Computed values

r2SCAN meta-GGA predicts that a chromium dopant on a bismuth site (Cr_Bi) in Aurivillius-phase SrBi₂Ta₂O₉ (#36) has a number of singly occupied orbitals in the +3 charge state of 0.0, a number of singly occupied orbitals in the 0 charge state of 3, a number of singly occupied orbitals in the -1 charge state of 4, a μ_Cr in the PAW sphere at defect charge state q = 0 of 2.63 μ_B and a μ_Cr in the PAW sphere at defect charge state q = -1 of 3.28 μ_B.
r2SCAN+rVV10 predicts that the etch step F2(g) → F (on a further Si and its neighbour Si) + F (on the site's own Si), with the surface's Si-Si parted (the first reaction of F2 near the Si-Si chain bond of (*Si)(*SiH)SiF2; once the site has reacted with 1 HF) on Si(110) with a monolayer of H (one on each outermost Si atom) (cell area 1.25 nm²) (remark: its k-points omit Γ, so the gap may be too wide) has a calculated Eg of the thin slab before reaction, surface states included of 2.05 eV and a calculated HOMO–LUMO gap of the thin slab with the reaction products adsorbed, including surface states of 1.89 eV.
transition-state theory on r2SCAN+rVV10 gives the reaction W(CO)6 → W(CO)5* + CO (neutral ligand's displacement) on hydroxylated (1̄11) surface of monoclinic HfO₂, bearing 2.3 terminal and 2.3 bridging OH groups per square nanometre (1.31 nm² supercell) (remark: not checked against measurements; the barrier may be largely the molecule's release from another site) a log10 of the gas-surface reaction rate in s⁻¹ per free site at a reactant gas pressure of 1 Torr and 100 °C of -6.1, a log10 of the gas-surface reaction rate in s⁻¹ per free site at a reactant gas pressure of 1 Torr and 200 °C of -4.8, a log10 of the gas-surface reaction rate in s⁻¹ per free site at a reactant gas pressure of 1 Torr and 300 °C of -4.0 and a log10 of the gas-surface reaction rate in s⁻¹ per free site at a reactant gas pressure of 1 Torr and 400 °C of -3.3.
r2SCAN+rVV10 with HSE06 band edges predicts that K on Zn's site in zinc-blende ZnTe (remark: this method missed its lab check) has a maximum stable charge state, q_max of 1 e and a minimum stable charge state of -1 e.
r2SCAN+rVV10 gives a vacuum-separated Hf₀.₅Zr₀.₅O₂ (101) slab containing 12 cation planes and constructed from the non-centrosymmetric orthorhombic structure (space group Pca2_1) (c-axis polarization, plane-by-plane Hf/Zr alternation, 1 extra F⁻ on the + surface and as many F in place of O on the − surface per 37 Å² cell) (remark: not checked against measurements; the bare film is only metastable) a total-energy change from the pristine slab per charge pair introduced at the surfaces, with HF as reactant and H₂O as product (negative = exothermic) of -4.825 eV and a shift in bulk-based ionization potential from the bare-slab value (averaged over both surfaces) of 0.50 eV.
r2SCAN molecular dynamics predicts that a primary knock-on boron atom in BN (#216) (PKA bonded to 4 N, 184-atom supercell, T = 0 K, recoil about 3° off [110] and 38° from the direction to a bonded neighbor, impact parameter 0.1 Å with the B atom 2.5 Å ahead) (remark: not checked against measurements) has a total formation energy of the relaxed defects left by a recoil of 27.1 eV of 14.17 eV, a total formation energy of the relaxed defects left by a recoil of 32.6 eV of 14.17 eV and a total formation energy of the relaxed defects left by a recoil of 88.7 eV of 14.63 eV.
RPBE on r2SCAN+rVV10 geometries gives a wurtzite-type Al₀.₆₇Sc₀.₃₃N(0001) capacitor with Ti-terminated TiN(111) electrodes at zero bias (8 cation planes thick, ordered alloy with zigzag chains of the rarer cation, rock-salt TiN strained to fit the film, abrupt single-domain model, with Sc in place of all the outermost cations at its top interface, polarized toward the top interface) (remark: not checked against measurements; the electrode is strained by up to 5.6%) an out-of-plane electric field Ez inside the film (negative if antiparallel to P) of 4.7 MV/cm.
LAK on r2SCAN geometries predicts that an O atom (bonded to 1 In and 2 Ga; 3.23 Å from the defect) at an O vacancy (charge +2; the missing O was bonded to 3 Ga; nearest metals Ga at 1.8 Å, Ga at 2.0 Å, Ga at 2.3 Å, Ga at 2.5 Å and Ga at 3.2 Å) in amorphous ternary oxide containing indium and gallium in a mole ratio of 1 to 5 (remark: such values missed their lab check; a learned potential made the glass; includes a lasting rearrangement of the glass) has a nuclear quadrupole coupling constant C_Q of ¹⁷O of 5.12 MHz.
DD-PBE0 on HSE06 geometries gives an aluminum–beryllium defect pair (Al_Ga–Be_Ga) in β-Ga₂O₃ (charge 0, spin 1/2, on the Ga site with 4 O at a mean 1.84 Å and the Ga site with 6 O at a mean 2.00 Å, about C1 symmetry, nucleus: Al with 6 O at 1.88 to 2.00 Å, part of the defect, 4.68 Å from the atom with the most spin) a ²⁷Al quadrupolar coupling constant of 2.34 MHz and a Voronoi spin population of the atom of 0.000 electrons.
HSE06 on r2SCAN geometries predicts that a Ga atom (bonded to 4 O; 3.62 Å from the defect) at an O vacancy (charge 0; the missing O was bonded to 2 Ga and 1 Zn; nearest metals Ga at 1.5 Å, Ga at 1.7 Å, Zn at 2.6 Å, Zn at 3.2 Å and Ga at 3.6 Å) in amorphous ternary oxide containing gallium and zinc in a mole ratio of 2 to 1 (remark: such values missed their lab check; a learned potential made the glass) has a C_Q (e²qQ/h) of ⁷¹Ga of -7.0 MHz.
r2SCAN+rVV10 predicts that a perovskite cell of 8 BaZrO₃ units with 1 of its zirconium atoms replaced by germanium (stress-free, space group Pm-3m) (remark: not checked against measurements; its symmetry isn't settled) has an average bond length dav of Ba of 2.940 Å, a shortest nearest-neighbour bond length at Ba sites of 2.904 Å, a Ba-site ECoN of 12.0, a Δr_max(Ba) from the ideal site of 0.05 Å, an average bond length dav of Zr of 2.091 Å and a shortest nearest-neighbour bond length at Zr sites of 2.069 Å.
rev-vdW-DF2 with spin-orbit coupling gives monolayer PtSe2 on a polar monolayer of α-In2Se3-type In2Te3 (2×2 on √3×√3 cells, rotated by 30°, the polar layer strained to fit, the polar layer's dipole away from PtSe2, which lies on its sixfold side) (remark: not checked against measurements) a valence band maximum relative to the vacuum above, at Γ in the supercell's folded zone of -5.489 eV, a VBM weight on layer 1 from the bottom of 99 %, a VBM weight on layer 2 from the bottom of 1 %, a conduction band minimum relative to the vacuum above (at 0.13 of the way from M to K in the supercell's folded zone) of -5.107 eV, a CBM weight on layer 1 from the bottom of 88 % and a CBM weight on layer 2 from the bottom of 12 %.
r2SCAN+rVV10 gives a vacuum-separated ZrO₂ (001) slab containing 6 cation planes and constructed from the non-centrosymmetric orthorhombic structure (space group Pca2_1) (polar axis [001], 1×2 slab with 2 OH⁻ added to the positively poled face and 2 H⁺ to the negatively poled face, 2 Zr replaced by Nd and 1 O removed per 53 Å² cell, Nd in the outermost cation layer of the positively poled face) (remark: this method missed its lab check; includes a lasting rearrangement of the host; includes a rearrangement of a face with the dopants in the middle) an E_seg, energy with the dopants at the segregated site minus that with them at the film center of -0.583 eV per Nd.
r2SCAN meta-GGA gives substitutional Si on an Ga site near the amorphous SiO₂/amorphous InGaZnO₄ interface (0.7 Å into the amorphous InGaZnO4 from interface 2, at a site bonded to 4 O, Fermi level at the VBM of amorphous InGaZnO4, against Si and α-Ga) (remark: one site in one model; not checked against measurements) a formation energy for a defect charge of +1 of -3.56 eV.
DFT (PBEsol) gives the band of the Si-O stretch of OH bonded to Hf and Si (one mode per cell) at the reacting site after the step Hf-O-H* + Ti(OMe)4 → Hf-O-Ti(OMe)3* + MeOH (earlier: HfCl4 binds at O-H and loses Cl as HCl, then H2O replaces the grafted group's Cl with OH, releasing HCl (three times)) on hydroxylated α-cristobalite SiO₂(101) (single silanols, 4.9 OH/nm²) (1.6 nm² surface cell) (remark: not checked against measurements; the product may have lower forms; rough, from few k-points) an IR intensity per cell summed over both in-plane directions of 170 km/mol.
HSE06 on r2SCAN+rVV10 geometries predicts that polar orthorhombic (Pca21) Hf₀.₅Zr₀.₅O₂ with Ba on 3.12% of the cation sites and compensating vacancies on 1.56% of the O sites ((001) epitaxial film, biaxial strain of -2%, alloy modelled by one Zr₁₆Hf₁₅BaO₆₃ SQS, spatially uniform switching via a tetragonal structure) (remark: not checked against measurements; the reversed state isn't stable) has a ΔE‡ to reach the t phase of 54.7 meV per formula unit.
r2SCAN meta-GGA predicts that an O vacancy with added H near the GeO₂/Ge(001) interface (0.4 Å from interface 1 on the amorphous GeO₂ side) (remark: one site in one model; the passivant doesn't stay bonded at the defect; the same calculation in HSE06 missed its lab check) has a +1/-1 trap level above the germanium valence band edge of 0.09 eV.
DD-PBE0 on HSE06 geometries gives Ga on Zr's site next to Ti on Zr's site in monoclinic ZrO2 (P21/c) (charge 0, spin 1/2, about C1 symmetry, nucleus: O with 1 Ga at 1.99 Å and 3 Zr at 2.22 to 2.40 Å, 2.59 Å from the atom with the most spin) (remark: a lower, rearranged state exists) a ¹⁷O Fermi contact term of -8.98 MHz, a ¹⁷O dipolar hyperfine coupling T (A∥ = a_iso + 2T) of -9.47 MHz, an electric quadrupole interaction constant eQV_zz/h of O-17 of -2.81 MHz and a Voronoi spin population of the atom of 0.054 electrons.
r2SCAN on r2SCAN+rVV10 geometries predicts that the reaction Sn-O + HF → Sn-F + H-O of one molecule with one Sn-O bond in amorphous ZnSnO₃ network (at one typical 2.08 Å bond of the attacked SnO6 unit, leaving-group O attached to 2 Zn and 2 Sn, its other bonds at 100°, 102° and 129° to this one) (remark: the same calculation in r2SCAN+rVV10 missed its lab check on reaction energies; a learned potential made the glass; other bonds change too; the search is unsure in glasses with a metal; the molecule falls apart with no barrier; the attacked bond doesn't fully break; includes a lasting rearrangement of the glass) has a ΔEr with respect to the isolated gas molecule and the empty glass host (exothermic if < 0) of -0.11 eV.
HISS + one-dimensional multiphonon theory with HSE06 coupling gives a magnesium–titanium defect pair (Mg_Si–Ti_Si) in β-Si₃N₄ (total spin moment of 1 μB in the +1 charge state and 0 μB in the 0 charge state) (remark: from an extrapolated curve; near or past the s-wave limit, so it only shows fast capture; such values missed their lab check badly, and real capture can be far faster) a hole capture cross-section σp at 300 K via direct multiphonon emission, defect charge q = 0 before capture of 4.7e-14 cm².
rev-vdW-DF2 gives an ordered monolayer of the alkyne C20H38 (Ge-H* + R-C≡CH → Ge-CH=CHR*, R = octadecyl) on Ge(111):H (1 H per topmost Ge) (surface density 3.61 molecules per nm², 1 in each cell) a tail gauche bond count of 0 per cell, an average number of bonds to the surface of 1 per molecule and a distance from the adsorbed molecule's C to the surface Ge it is bonded to of 1.96 Å.
RPBE-D3//r2SCAN+rVV10 predicts that H₂ on 4H-SiC(0001) terminated by one H atom per surface Si atom (molecular adsorption, coverage 1.02 nm⁻²) (remark: not checked against measurements) has a ΔE_ads (negative means binding) of -0.05 eV.
binary-encounter-Bethe (BEB) theory on G0W0 levels//ωB97X-D3(BJ) gives gaseous AlMe2(dmae) (name: (2-dimethylaminoethoxo)dimethylaluminium) (remark: not checked against measurements) a total electron-impact ionization cross section at 70 eV of 24.9 Å², a total electron-impact ionization cross section at 100 eV of 24.2 Å², a total electron-impact ionization cross section at 200 eV of 19.2 Å², a total electron-impact ionization cross section at 500 eV of 11.2 Å² and a total electron-impact ionization cross section at 1000 eV of 6.79 Å².
r2SCAN on HSE06 geometries predicts that N on O's site next to a vacancy of Al in θ-Al2O3 (C2/m) (charge -2, spin 1, on the Al site with 4 O at a mean 1.77 Å and the O site with 3 Al at a mean 1.83 Å, about Cs symmetry, nucleus: Al with 6 O at 1.84 to 1.96 Å, part of the defect, 3.53 Å from the atom with the most spin) has a ²⁷Al quadrupolar coupling constant of 4.68 MHz and a Voronoi spin population of the atom of 0.000 electrons.